Calculated properties

Q: What does RPBE at r²SCAN's lattice give for beryllium replacing gallium in hexagonal GaN (charge -1, C3v symmetry, local vibrational mode: the highest of 2, 2-fold degenerate, in a phonon gap) (remark: its lab check passed, but had no case like this)?
A: The harmonic wavenumber ν̃ is 466 1/cm.

Q: What does DD-RSH-CAM give for beryllium replacing gallium in AlGaSb₂ (P4̄m2) (ordered alloy) (remark: this method missed its lab check)?
A: The highest stable charge state is 0.00 e and the minimum stable charge q_min is -1 e.

Q: What does HSE give for magnesium replacing aluminum neighboring nitrogen replacing oxygen in corundum (Al₂O₃) (charge 0, spin 1, about C1 symmetry, nucleus: O with 3 Al at 1.83 to 1.94 Å and 1 Mg at 2.07 Å, 2.7 Å from the atom with the most spin) (remark: the sign means little, as η is near 1)?
A: The oxygen-17 quadrupole coupling constant (QCC) is 2.46 MHz and the quadrupolar asymmetry parameter ηQ is 0.95.

Q: What does PBEsol on r²SCAN+rVV10 geometries give for a free-standing (110) film of 6 cation layers cut from tetragonal (P42/nmc) ZrO2 (indexed on a 3.6 × 3.6 × 5.2 Å cell, with 1 H2O taken up on each face per 26 Å² cell) (remark: the same calculation in r2SCAN+rVV10 missed its lab check; the bare film is only metastable; it may have no barrier to the lower form; only metastable)?
A: The reaction energy per H₂O taken up by the bare film (negative if exothermic) is -1.808 eV.

Task: estimate the LAK on r²SCAN geometries result for an O atom (bonded to 2 In and 2 Ga; 3.93 Å from the defect) at interstitial H (charge -1; as a hydroxyl; nearest metals In at 2.5 Å, Ga at 2.7 Å, In at 2.8 Å, In at 2.8 Å and Ga at 2.9 Å) in In-Ga-O in the amorphous phase (In:Ga at. ratio 2:1) (remark: such values missed their lab check; a learned potential made the glass; it may ionize in a larger cell; metals trap two of the electrons, and in HSE06 such forms are almost never as stable as charge +1; includes a lasting rearrangement of the glass).
Answer: ¹⁷O quadrupolar coupling constant C_Q -2.15 MHz

Task: estimate the DD-PBE0 result for fluorine substituting for oxygen in amorphous gallium zinc oxide with Ga:Zn = 1:1 (O position with first-shell Ga at 1.85, 1.86, 1.87 Å in the undefected host, EF at the CB minimum, (1/2)F₂ and (1/2)O₂ as energy references) (remark: a learned potential made the glass; not checked against measurements; one site in one model).
Answer: E_form, charge state +1 0.62 eV

Task: estimate the r²SCAN+rVV10 result for a short-circuited TaN(111)/Hf₀.₅Zr₀.₅O₂(001)/TaN(111) capacitor with a polar Pca2_1 film and Ta-terminated electrodes (8 cation planes thick, ordered alloy, rock-salt TaN strained to fit the film, abrupt single-domain model, polarization counted from cubic fluorite, with 1/2 F added for each outermost cation at its top interface, polarized away from the top interface, at the interface that the polarization points toward) (remark: not checked against measurements; an electrode reconstructed).
Answer: areal density of O(film)–Ta(electrode) contacts 10.1 per nm², shortest O(film)–Ta(electrode) distance 2.00 Å, ⟨d⟩ of O(film)–Ta(electrode) contacts 2.13 Å, areal density of Zr(film)–Ta(electrode) contacts 15.1 per nm², shortest Zr(film)–Ta(electrode) distance 2.91 Å and ⟨d⟩ of Zr(film)–Ta(electrode) contacts 3.32 Å

Task: estimate the RPBE//rev-vdW-DF2 result for OOH* dissociation to OH* + O* at the (111) surface of platinum (remark: not checked against measurements).
Answer: reaction energy relative to isolated adsorbed species, without coadsorbate interactions -1.57 eV

Q: What does HSE give for an interstitial tungsten atom in Al₇ScN₈ (Cm) (ordered alloy) (remark: a lower state may be missing; a further charge may be stable; this method missed its lab check)?
A: The minimum stable charge q_min is -2 e.

Task: estimate the rev-vdW-DF2 result for the band of the bend of SiH bonded to three C (6 modes per cell) beside the reacting site before the step SiH4(g) → SiH3* + H* (at two bonded surface atoms (bare Si and bare C)) on SiC(112̄0) (4H polytype, otherwise H-capped) (slab model with a cell area of 1.1 nm²) (remark: not checked against measurements; less sure, as it couples to atoms that were held).
Answer: infrared intensity per cell for polarization perpendicular to the surface 15 km/mol

Task: estimate the rev-vdW-DF2 result for a substitutional H atom in the top layer of Mo(110) (H off-centre in the vacancy, vacancy formation energy included) (remark: this method missed its lab check on pure metals; metastable, as the impurity lies lower away from the site).
Answer: substitution energy E_sub, H on Mo site, μ_H = ½ μ(H₂, gas), μ_Mo = μ(bulk Mo) 0.84 eV and solute segregation energy (zero at the corresponding site 4.4 Å deep, negative where this site is more stable) -1.67 eV

Q: What does GGA-PBEsol give for Sn (I41/amd) (white-tin-type structure, in tension along [110], other stresses relaxed) (remark: the same calculation in r2SCAN missed its lab check)?
A: The ideal tensile strength (ITS, first local maximum in true stress) is 4.02 GPa.

Q: What does r²SCAN molecular dynamics give for a recoil event initiated on the tellurium sublattice of Sb₂Te₃ (tetradymite structure, primary knock-on with 6 Sb bonds, 140 atoms at 0 K, r2SCAN+rVV10 cell, initial momentum along [0.09 0.91 -1 -0.23], 41° from the nearest bonded neighbour, 0.9 Å impact parameter on the Te atom 4.3 Å ahead) (remark: not checked against measurements)?
A: The stored energy of the relaxed damage for a recoil energy of 17.2 eV is 3.41 eV.

Q: What does r²SCAN+rVV10 give for cubic zinc-blende Zn₀.₆₇Mg₀.₃₃O with 4.17% of the cations substituted by Sr (zero stress, one Zn₃₀Mg₁₆Sr₂O₄₈ special quasirandom structure (SQS))?
A: The ECN of O is 3.9 and the average first-shell bond length of O is 1.974 Å.

Q: What does PW6B95-D3(BJ)//ωB97X-D3(BJ) give for the pre-reactive complex for gas-phase ligand exchange between GaH(CH₃)₂ and AlH₃ to form GaH₂(CH₃) and AlH₂(CH₃) (spin-zero state) (remark: not checked against measurements)?
A: The H_rel (298 K, separated reactants as zero) is -129.4 kJ/mol.

Q: What does rev-vdW-DF2//r²SCAN+rVV10 give for the removal of one surface atom as Rh(g) on O/Rh(111) with 16.1 O atoms nm⁻² adsorbed on the originally clean surface (in-plane supercell area: 0.75 nm2) (remark: not checked against measurements; an upper bound; its electronic state is in doubt; r2SCAN+rVV10's magnetism here may be an artefact)?
A: The E_removal (easiest site found, any ligands from the surface) is 7.07 eV.

Q: What does optB88-vdW//rev-vdW-DF2 give for the reaction Ru(C6H6)(chd)* → Ru(C6H6)* + chd* on Al-terminated RuAl(100) precovered with 1.9 CH3CH(CH2)CH3 per nm² (1.61 nm² cell, chd: 1,3-cyclohexadiene) (remark: the same calculation in rev-vdW-DF2 missed its lab check on clean surfaces' barriers; no saddle, and the path may rise further)?
A: The activation energy along the proposed path, from the adsorbed reactant is 2.81 eV and the E_max(proposed path) − E(gas-phase reactant) is 1.83 eV.

Task: estimate the r²SCAN ΔSCF on r²SCAN+rVV10 geometries result for a C atom (in C3H9Si; bonded to 3 H and Si; one of 3 alike) of the adsorbed product of the step O-H* + SiMe3(NMe2) → O-SiMe3* + HNMe2 on OH-terminated Si(111) (one OH per surface Si atom) (adsorbate coverage of 0.87 per nm²) (remark: not checked against measurements; an idealized termination; the product may have lower forms).
Answer: initial-state contribution to the C 1s core-level shift relative to C bonded to 3 H and Si in gas-phase SiMe3(NMe2) 0.01 eV

Q: What does HSE give for lead replacing gallium in Al₃GaP₄ (P4̄3m) (ordered alloy) (remark: this method missed its lab check on levels)?
A: The full width at half maximum of the emission band at 300 K for hole capture at charge 0 is 0.30 eV.

Q: What does RPBE//rev-vdW-DF2 give for HI adsorbed on Si-terminated RhSi(011) (MnP type, axes b < a < c) carrying 8.8 preadsorbed I per nm² (periodic surface cell of 1.58 square nanometres) (remark: the same calculation in rev-vdW-DF2 missed its lab check on clean surfaces)?
A: The chemisorption or physisorption energy (negative if bound) is 0.10 eV.

Q: What does r²SCAN+rVV10 give for the reaction N-H* + Cu(hfac)2 → N-Cu(hfac)* + Hhfac (first ligand exchange) on β-Si₃N₄ (0001) surface with NH₂ and NH densities of 6.0 and 6.0 nm⁻², respectively (1.50 nm² simulation cell) (remark: this method missed its lab check on barriers; the path ends above the lowest product, and the step's own rise may be far lower)?
A: The Ea,overall incl. desorption (largest energy increase from any state to a later one) is 1.96 eV.

Q: What does ωB97M-V//r²SCAN+rVV10 with a CCSD(T) cluster correction give for the reaction O-H* + Sb(NMe2)3 → O-Sb(NMe2)2* + HNMe2 (first ligand exchange) on α-cristobalite SiO2(101) with 4.9 single silanols per nm² (1.63 nm² cell) (remark: r2SCAN+rVV10 missed its lab check on barriers; a barrierless path may exist)?
A: The ΔE‡ (from the adsorbed state) is 0.20 eV, the TS energy vs. separated reactants is -0.85 eV, the reverse activation energy from an intermediate is 0.27 eV and the Ea,overall incl. desorption (largest energy increase from any state to a later one) is 0.20 eV.

Q: What does PBEsol on rescaled r²SCAN geometries give for a suspended 0.77 nm diameter [001]-oriented nanowire of HfAl₃ (I4/mmm) (D0₂₂ phase, 24 atoms per 1D cell, Al₁₈Hf₆, 300 K, j ∥ wire axis) (remark: not checked against measurements; partly reconstructed from the ideal cut; functionals differ widely on its moments; its moments gain little, and may vanish with more k-points; very sensitive to the Fermi level)?
A: The ballistic electrical conductance for a chemical potential shift of -0.2 eV is 1.95 G₀, the ballistic electrical conductance for a chemical potential shift of -0.1 eV is 2.08 G₀, the ballistic electrical conductance for a chemical potential shift of +0.1 eV is 1.31 G₀ and the ballistic electrical conductance for a chemical potential shift of +0.2 eV is 1.36 G₀.

Task: estimate the r²SCAN+rVV10 result for polar orthorhombic (Pca21) ZrO₂ with Sc on 12.5% of the cation sites and compensating vacancies on 3.12% of the O sites (ε = +2% (biaxial), (001) film, Zr₂₈Sc₄O₆₂ SQS supercell, uniform P reversal, spacer and polar layers trading places) (remark: the polar phase is strongly distorted).
Answer: volume per cation site at the transition state 34.76 Å³ and calculated bandgap energy (at the transition state) 4.2 eV

Task: estimate the HSE06+rVV10 on r²SCAN+rVV10 geometries result for one Mo atom on free-standing pristine monolayer 1T-SnS2 (remark: the same calculation in r2SCAN+rVV10 missed its lab check; a lower state that displaces an atom of the sheet isn't counted).
Answer: binding strength at the deepest site, measured from the isolated atom (positive if bound) 4.14 eV

Q: What does HSE06 on r²SCAN geometries give for an O atom (neighbours Ga at 1.90 Å (which has 5 O), Zn at 1.93 Å (4 O), Zn at 1.97 Å (5 O), In at 2.64 Å (5 O); 2.66 Å from the defect) at an O vacancy (charge +2; the missing O was bonded to 2 In, 1 Ga and 1 Zn; nearest metals In at 2.4 Å, In at 2.5 Å, Ga at 2.6 Å, Zn at 2.9 Å and Zn at 3.0 Å) in amorphous In-Ga-Zn oxide (In:Ga:Zn = 3:2:1) (remark: such values missed their lab check; a learned potential made the glass)?
A: The ¹⁷O quadrupolar coupling constant C_Q is -2.93 MHz and the ηQ is 0.45.

Q: What does HSE06 at r²SCAN's lattice give for chlorine replacing sulfur neighboring an interstitial hydrogen atom in cubic ZnS (defect charge 0, point group C2v)?
A: The mean bond length d_H–Zn from the defect H to its 2 nearest Zn atoms (64-atom host supercell, 1×1×1 k-mesh) is 1.705 Å and the mean bond length d_Cl–Zn from the defect Cl to its 2 nearest Zn atoms (64-atom host supercell, 1×1×1 k-mesh) is 2.356 Å.

Task: estimate the transition-state theory with Eckart tunneling on PBE0-D3(BJ)//ωB97X-D3(BJ) result for the gas-phase reaction MoOF₄ + H₂O₂ → MoO(OOH)F₃ + HF (remark: the same calculation in ωB97M-V missed its lab check on rates).
Answer: log10 k_HPL at 100 °C (k in cm³/molecule/s) -18.8, log10 k_HPL at 200 °C (k in cm³/molecule/s) -17.8, log10 k_HPL at 300 °C (k in cm³/molecule/s) -17.0 and log10 k_HPL at 400 °C (k in cm³/molecule/s) -16.5

Q: What does binary-encounter-Bethe (BEB) theory on G0W0 levels//ωB97X-D3(BJ) give for gaseous AlMe2(CH2tBu) (name: dimethyl(neopentyl)aluminium) (remark: not checked against measurements)?
A: The total ionisation cross section σ_ion for 70 eV electrons is 24.9 Å², the total ionisation cross section σ_ion for 100 eV electrons is 23.8 Å², the total ionisation cross section σ_ion for 200 eV electrons is 18.4 Å², the total ionisation cross section σ_ion for 500 eV electrons is 10.6 Å² and the total ionisation cross section σ_ion for 1000 eV electrons is 6.35 Å².

Task: estimate the r²SCAN result for ZnSe (F-43m) with I on 3.12% of the Se sites (6.9×10²⁰ cm⁻³) (periodic array of neutral dopants, at the undoped r2SCAN lattice, no spin-orbit coupling) (remark: the same calculation in HSE06 missed its lab check; the sampled k-points may miss some valleys).
Answer: blue shift of the absorption edge of the undoped host at the same electron concentration in jellium 1.274 eV, electron effective mass from the plasma frequency (undoped host in jellium, same n) 0.390 m0 and Drude plasma frequency of the pristine host with the same electron concentration and a uniform compensating background 1.56 eV

Task: estimate the ωB97M-V/SMD//B3LYP-D4 result for the aqueous cleavage of the Si-N bond of SiF3-N(SiH3)2 (a cluster model of silicon nitride) by F⁻ (4 further explicit waters, etchant at 1 mol/L, associative path) (remark: this method missed its lab check; ωB97M-V's Si-N barriers are far below those from measured etch rates).
Answer: ΔG‡(25 °C, largest rise from reactants or any earlier minimum) 54.9 kJ/mol and log10(k_Eyring/s⁻¹) per bond at 25 °C with 1 mol/L etchant 3.2

Task: estimate the r²SCAN+rVV10 result for a ferroelectric Pca2_1 HfO₂(111) film sandwiched between Ru(0001) electrodes under short-circuit conditions (6 cation planes thick, hcp Ru strained to fit the film, abrupt single-domain model, polarization counted from cubic fluorite, with 1/2 O added for each outermost cation at its top interface, polarized toward the top interface, planes counted from the interface that the polarization points away from) (remark: not checked against measurements).
Answer: local density of states at the Fermi energy in cation plane 1 0.092 per eV per cation, local density of states at the Fermi energy in cation plane 2 0.0045 per eV per cation, local density of states at the Fermi energy in cation plane 3 0.00021 per eV per cation, local density of states at the Fermi energy in cation plane 4 6.4e-05 per eV per cation, local density of states at the Fermi energy in cation plane 5 0.0012 per eV per cation and local density of states at the Fermi energy in cation plane 6 0.031 per eV per cation